Computed values

Crystal & Symmetry & Case & Functional & Remark & Result \\
\hline
ZrSi2-type HfGe$_{2}$ & - & +2% uniaxial strain along [001], other dimensions held & r2SCAN & without LO-TO splitting & top zone-centre optical mode 223 cm^-1 \\
NiAs-type ScTe & P63/mmc & - & HISS & - & atomic volume 25.4 A^3/atom \\
Ir$_{3}$La$_{2}$Ge & R-3m & - & PBEsol & - & compression modulus 165 GPa \\
In$_{4}$Ba$_{3}$O$_{9}$ & R-3 & - & AM05 & doubtful: it includes the strain energy of another functional's geometry & ΔE$_{f}$ -2.05 eV atom⁻¹ \\
ordered PbSe$_{0.5}$Te$_{0.5}$ & P-6m2 & - & HISS+SOC & - & atomic volume 39.0 A^3/atom \\
TiO & P-6m2 & - & r2SCAN & without LO-TO splitting & top zone-centre optical mode 527 cm^-1 \\
GaTi$_{6}$Si & P-6m2 & - & PBEsol & - & calculated band gap 0.00 eV \\
Cd2HgMgTe4 & Pmm2 & - & r2SCAN & - & lowest Γ-point phonon frequency excluding acoustic modes (imaginary reported as negative) 23.61 cm^-1 \\